DFT results

Q: What does r2SCAN meta-GGA give for Fe2SrGe2 (C2/m)?
A: The Fe 3d orbital occupancy per atom is 6.7, the iron 3d band centre (filled states only, Fermi level at zero) is -2.86 eV, the Ge 4s orbital occupancy per atom is 1.6, the germanium 4s band centre (filled states only, Fermi level at zero) is -8.88 eV, the Ge 4p orbital occupancy per atom is 3.5 and the germanium 4p band centre (filled states only, Fermi level at zero) is -2.82 eV.

Task: estimate the r2SCAN meta-GGA result for Sn3Pd2Ca3 (C2/m).
Answer: Ca 3d contribution to N(EF) in states per eV per Ca atom 0.24, Pd 4d contribution to N(EF) in states per eV per Pd atom 0.25, Sn 5s contribution to N(EF) in states per eV per Sn atom 0.057 and Sn 5p contribution to N(EF) in states per eV per Sn atom 0.57